Computed values

## amorphous porous organosilicate (SiCOH) with a 2:3 molar ratio of methyl groups to silicon (Si$_{27}$C$_{18}$O$_{45}$H$_{54}$ structural model), reaction Si-O + NH3 → Si-NH2 + H-O of one molecule with one Si-O bond, activated complex for one scissile bond of 1.64 Å, chosen for a low-energy TS, Si under attack linked to 3 O and 1 C, leaving-group O linked to 2 Si at 131° to that bond
r2SCAN+rVV10 results
remark: the glass is a bond-switching model
Bader charge of the attacked Si: 3.08 e
Bader charge of the leaving O: -1.55 e
Bader charge of the molecule's N: -1.46 e
Bader charge of the transferred H: 0.54 e

## the gas-phase dissociative electron attachment e⁻ + CoMe(CO)2 → Co(CO)2 + CH3⁻
PBE0-D3(BJ)//ωB97X-D3(BJ) results
remark: not checked against measurements; the double hybrid and the other functionals disagree
thermochemical threshold energy at 0 K: 2.00 eV

## gaseous RhH(OAc)2, name: bis(acetato)hydridorhodium
B2GP-PLYP-D3(BJ)//ωB97X-D3(BJ) results
remark: not checked against measurements
vertical ionization energy: 9.12 eV
adiabatic ionization energy: 8.83 eV
vertical electron affinity: 0.06 eV
adiabatic electron affinity: 1.58 eV
anion vertical detachment energy: 3.48 eV

## hydroxylated anatase TiO2(001), with 4.7 terminal OH per nm², N atom (bonded to 2 C and Si, and to Ti of the surface) of intact adsorbed SiMe3(NMe2), coverage 0.78 per nm²
r2SCAN ΔSCF on r2SCAN+rVV10 geometries results
remark: not checked against measurements; the real surface's full reconstruction is left out; at best metastable, as a reacted form is lower
core-level N 1s binding-energy shift (relative to N bonded to 2 C and Si in gaseous SiMe3(NMe2)): 0.38 eV
initial-state part of the N 1s shift (relative to N bonded to 2 C and Si in gaseous SiMe3(NMe2)): 2.05 eV
final-state (screening) part of the N 1s shift (relative to N bonded to 2 C and Si in gaseous SiMe3(NMe2)): -1.67 eV